## amorphous SiO2 with 4.1 OH/nm², reaction RuCpEt(CO)2 → Ru(C5H5)Et(CO)* + CO (RuCpEt(CO)2 = dicarbonyl(cyclopentadienyl)(ethyl)ruthenium) at a full inhibitor layer of acetic acid (bound by AcOH + OH* → C2H3O2* + H2O; 3.4 per nm²), in-plane cell area 1.45 nm², pressure of the gas 10 Pa
transition-state theory on ωB97M-V//r2SCAN+rVV10 results
remark: not checked against measurements; an unconfirmed saddle; one patch of a glass that a learned potential made; the slab has a lower form; with estimated vibrations
Arrhenius activation energy of the reaction from the adsorbed state (250 °C): 1.98 eV
log10 of the rate constant of the reaction from the adsorbed state in s⁻¹ (250 °C): -6.0
log10 of the reverse rate constant in s⁻¹ (250 °C): 9.6
log10 of the reaction probability per collision (250 °C): -17.5